DFT results

Crystal, Case, Theory, Remark, Vibrational frequency in the harmonic approximation [cm-1]
alpha-cristobalite SiO2 (101) surface carrying 4.9 × 10¹⁴ single silanols/cm², "band of the torsion of OH bonded to Si (mixed with the bend of SiH bonded to two N and O; the lower in wavenumber of 2 such; one mode per cell) at the reacting site after the step Hf-O-H* + SiH(NMe2)3 → Hf-O-SiH(NMe2)2* + HNMe2 (earlier: HfCl4 binds at O-H and loses Cl as HCl, then H2O replaces the grafted group's Cl with OH, releasing HCl (three times)), simulation cell of 1.6 nm²", DFT (PBEsol), such values missed their lab check in r2SCAN+rVV10; the product may have lower forms, 860